DFT results

* Al₂CoNi(110) slab (No. 123), 8.2 Å film: PBEsol net magnetization 0.0 μB/atom
* MoN₂Ti (No. 164): PBEsol E_form -1.2 eV atom⁻¹
* Pb (No. 229): PBEsol calculated E_g 0.0 eV; vs experiment: Pb (Fm-3m): band gap 0 eV (a metal, no gap)
* SnSi7Ge8 (F-43m): GFN1-xTB (tight binding) empirically estimated Vickers hardness 5.371 GPa, polycrystalline P-wave velocity 5.571 km s⁻¹, polycrystalline shear wave velocity 3.005 km s⁻¹, Debye temperature Θ_D from the average sound velocity 348.1 K
* Mo₂TaW₂ (No. 42): PBE volume per atom 16 Å³ per atom
* MoP (No. 194), neutral vacant molybdenum site (site 2 of 2), 32-atom cell: PBEsol DOS within ~0.4 eV of E_F 0.418 states/eV per atom
* AsIn₄P₃ (No. 215): PBE+D3(BJ) highest zone-center phonon frequency of the computed cell 312.0 1/cm, mixing enthalpy with respect to F4̄3m InP and F4̄3m InAs 5.268 meV per atom
* GeSi5N8 (I-4), neutral Si vacancy (site 1 of 2), 28-atom cell, from the pure elements: r2SCAN (remark: doubtful: it includes the strain energy of another functional's geometry) formation energy E_f 10.5 eV
* AlAsBN(112̄0) slab (No. 160), 9.8 Å film: r2SCAN ionization energy 4.8 eV
* ZnCd3Se2S2 (Pm): revPBE+D3 calculated E_g 1.1 eV
* Ti2W3 (C2/m): PBE DOS within ~0.2 eV of E_F 1.091 states/eV per atom
* CNa₂SSr₂ (No. 174), chlorine incorporated on the sulfur sublattice (site 2 of 3), 1 in 6: PBEsol a 7.195 Å, c 8.726 Å, mean dopant-site bond length (CN = 9) 3.139 Å, atomic volume change ΔΩ/Ω_0 1.074 %